Simulation summary

1. Y₆In₂N (100) surface [Fm-3m], outermost layer Y₂In₂, subsurface Y₄N: r2SCAN work function 3.0 eV
2. Y₃Se₄ (201) surface [C2/m], outermost layer Se, subsurface Y: r²SCAN+rVV10 work function 3.6 eV
3. ordered Mg₀.₅Cd₀.₅ (001) surface [Pmma], outermost layer Cd, subsurface Mg: r2SCAN work function 4.0 eV
4. Y₅Ir₃ (110) surface [P4/ncc], outermost layer a half layer of Y, subsurface Ir: r2SCAN work function 3.0 eV
5. BiAlIrO₆ (10-10) surface [P-31c], outermost layer a half layer of Bi₂O₄, subsurface AlIr: r2SCAN work function 5.6 eV
6. MnPdGe (0001) surface [P-62m], outermost layer Pd₃Ge₂, subsurface Mn₃Ge: r2SCAN work function 4.8 eV
7. BaAuP (0001) surface [P6₃/mmc], outermost layer a half layer of AuP, subsurface Ba: r²SCAN+rVV10 work function 4.7 eV
8. YPt3P [P4mm], (100) surface, ending in Pt2P over YPt: r2SCAN work function 5.1 eV
9. Cu₂ZnGeTe₃S (10-1) surface [Cm], outermost layer Te₂S, subsurface Te: r²SCAN+rVV10 work function 5.7 eV
10. rock-salt LaS [Fm-3m], (100) surface, ending in LaS over LaS: r²SCAN+rVV10 work function 2.1 eV [experimental value: LaS (phase not stated): work function = 3.73 eV (1500 K, thermionic emission)]
11. Nb9Ni4Ge [I4/mcm], (100) surface, ending in half a plane of Ni over Nb: r2SCAN work function 3.5 eV
12. PtCuSn₂ (10-11) surface [P-3m1], outermost layer a half layer of Pt, subsurface Sn: r2SCAN work function 4.6 eV
13. MnAsS₄ (100) surface [C2/m], outermost layer 2 S, subsurface MnAs: r²SCAN+rVV10 work function 5.7 eV
14. Ti₅B₆ (021) surface [Cmmm], outermost layer Ti, subsurface Ti, Ti and B: r2SCAN work function 3.4 eV
15. HfAu₃ (021) surface [Pmmn], outermost layer HfAu₃, subsurface HfAu₃: r2SCAN work function 4.6 eV
16. Co2HfGa [Fm-3m], (111) surface, ending in half a plane of Hf over Co: r2SCAN work function 3.2 eV